{"formula": "In4AsP3", "sg": "P-43m", "case": "interstitial H, an ordered alloy, with the pure elements as reservoirs", "xc": "rev-vdW-DF2 with HSE06 band edges", "remark": "a lower state may be missing; not checked against measurements", "formation energy ΔEf with the Fermi level at the center of the bandgap [eV]": 0.84, "equilibrium charge state for a mid-gap Fermi level [e]": 1}
{"formula": "B-Ta₂O₅", "sg": "C2/c", "case": "Hf-for-Ta substitution, atoms exchanged with reservoirs of the pure elements", "xc": "rev-vdW-DF2 with HSE06 band edges", "remark": "not checked against measurements", "formation energy ΔEf with the Fermi level at the center of the bandgap [eV]": -0.44, "equilibrium charge state for a mid-gap Fermi level [e]": -1}
{"formula": "α-Si₃N₄", "case": "Zn interstitial, atoms exchanged with reservoirs of the pure elements", "xc": "rev-vdW-DF2 with HSE06 band edges", "remark": "a lower state may be missing; not checked against measurements", "formation energy ΔEf with the Fermi level at the center of the bandgap [eV]": 3.22, "equilibrium charge state for a mid-gap Fermi level [e]": 1}
{"formula": "HfZrO4", "sg": "P-1", "case": "interstitial N, an ordered alloy, in the growth that favours it most, with chemical potentials relative to the elements of -1.03 eV for N", "xc": "r2SCAN with HSE06 band edges", "remark": "a lower state may be missing; not checked against measurements", "formation energy ΔEf with the Fermi level at the center of the bandgap [eV]": 5.35}
{"formula": "diamond (C)", "case": "Au interstitial, atoms exchanged with reservoirs of the pure elements", "xc": "rev-vdW-DF2 with HSE06 band edges", "remark": "a lower state may be missing; not converged with the cell's size; the guest may have taken a host atom's site; not checked against measurements", "formation energy ΔEf with the Fermi level at the center of the bandgap [eV]": 23.32, "equilibrium charge state for a mid-gap Fermi level [e]": 1}
{"formula": "zinc-blende AlAs", "sg": "F4̄3m", "case": "Mg interstitial, atoms exchanged with reservoirs of the pure elements", "xc": "r2SCAN with HSE06 band edges", "remark": "a lower state may be missing; not checked against measurements", "formation energy ΔEf with the Fermi level at the center of the bandgap [eV]": 1.16, "equilibrium charge state for a mid-gap Fermi level [e]": 2}
{"formula": "Al₇BN₈", "sg": "Cm", "case": "La-for-B substitution, ordered compound, μi set to the pure elements", "xc": "rev-vdW-DF2 with HSE06 band edges", "remark": "not converged with the cell's size; not checked against measurements", "formation energy ΔEf with the Fermi level at the center of the bandgap [eV]": -0.32, "equilibrium charge state for a mid-gap Fermi level [e]": 0.00}
{"formula": "anatase TiO₂", "sg": "I4₁/amd", "case": "As-for-Ti substitution, atoms exchanged with reservoirs of the pure elements", "xc": "r2SCAN with HSE06 band edges", "remark": "not checked against measurements", "formation energy ΔEf with the Fermi level at the center of the bandgap [eV]": 5.68, "equilibrium charge state for a mid-gap Fermi level [e]": 1}
{"formula": "ferroelectric LiNbO₃", "case": "C-for-Nb substitution, atoms exchanged with reservoirs of the pure elements", "xc": "r2SCAN with HSE06 band edges", "remark": "not checked against measurements", "formation energy ΔEf with the Fermi level at the center of the bandgap [eV]": 7.12, "equilibrium charge state for a mid-gap Fermi level [e]": -1}
{"formula": "cubic Y2O3", "sg": "Ia-3", "case": "interstitial Ru, with the pure elements as reservoirs", "xc": "HSE06", "remark": "a lower state may be missing; a hybrid suits this metal reservoir poorly; not checked against measurements", "formation energy ΔEf with the Fermi level at the center of the bandgap [eV]": 2.74, "equilibrium charge state for a mid-gap Fermi level [e]": 2, "charge-state +4 formation energy (EF at the VB maximum) [eV]": -4.99, "charge-state +3 formation energy (EF at the VB maximum) [eV]": -4.47, "charge-state +2 formation energy (EF at the VB maximum) [eV]": -2.91, "charge-state +1 formation energy (EF at the VB maximum) [eV]": 0.72}
{"formula": "alpha-GeTe", "sg": "R3m", "case": "Gd-for-Ge substitution, atoms exchanged with reservoirs of the pure elements", "xc": "r2SCAN+rVV10 with HSE06 band edges", "remark": "the guest's 4f shell is frozen; not checked against measurements", "formation energy ΔEf with the Fermi level at the center of the bandgap [eV]": -2.99, "equilibrium charge state for a mid-gap Fermi level [e]": 1}
{"formula": "A-La₂O₃", "case": "Mo interstitial, atoms exchanged with reservoirs of the pure elements", "xc": "r2SCAN with HSE06 band edges", "remark": "a lower state may be missing; not checked against measurements", "formation energy ΔEf with the Fermi level at the center of the bandgap [eV]": 2.94, "equilibrium charge state for a mid-gap Fermi level [e]": 3}